* interstitial H in amorphous In-Ga-Zn oxide (In:Ga:Zn = 2:1:2), Fermi level at the conduction band minimum, against ½H2: HSE06 (relaxed in HSE06) (remark: a learned potential made the glass; the activation energy is too high, to judge by measurements) standard deviation over samples of the minimum E_form plus long-range migration barrier, charge state +1 0.12 eV
* H interstitial in amorphous Ga-Zn-O (Ga:Zn = 1:5), Fermi level at the conduction band minimum, against ½H2: r2SCAN meta-GGA (remark: a learned potential made the glass; the activation energy is too high, to judge by measurements) standard deviation over samples of the minimum E_form plus long-range migration barrier, charge state +1 0.07 eV
* vacant O site in low-density amorphous InGaZnO4 (mass density 4.75 g/cm³), Fermi level at the conduction band minimum, against ½O2: HSE06 hybrid DFT (remark: a learned potential made the glass; not checked against measurements) standard deviation over samples of the minimum E_form plus long-range migration barrier, charge state +2 0.19 eV
* O-site vacancy in 1:1 In:Zn amorphous oxide (cation atomic ratio), Fermi level at the conduction band minimum, against ½O2: r2SCAN meta-GGA (remark: a learned potential made the glass; not checked against measurements) standard deviation over samples of the minimum E_form plus long-range migration barrier, charge state +2 0.25 eV
* oxygen vacancy (V_O) in amorphous indium gallium zinc oxide with In:Ga:Zn = 2:1:1, Fermi level at the conduction band minimum, against ½O2: HSE06 (relaxed in HSE06) (remark: a learned potential made the glass; not checked against measurements) standard deviation over samples of the minimum E_form plus long-range migration barrier, charge state +2 0.26 eV
* O-site vacancy in 2:1 In:Ga amorphous oxide (cation atomic ratio), Fermi level at the conduction band minimum, against ½O2: HISS (remark: a learned potential made the glass; not checked against measurements) standard deviation over samples of the minimum E_form plus long-range migration barrier, charge state +2 0.35 eV
* interstitial H in amorphous In-Ga-Zn oxide (In:Ga:Zn = 3:2:1), Fermi level at the conduction band minimum, against ½H2: r2SCAN meta-GGA (remark: a learned potential made the glass; the activation energy is too high, to judge by measurements) standard deviation over samples of the minimum E_form plus long-range migration barrier, charge state +1 0.10 eV
* oxygen vacancy (V_O) in amorphous indium gallium zinc oxide with In:Ga:Zn = 4:1:1, Fermi level at the conduction band minimum, against ½O2: DD-PBE0 (remark: a learned potential made the glass; not checked against measurements) standard deviation over samples of the minimum E_form plus long-range migration barrier, charge state +2 0.32 eV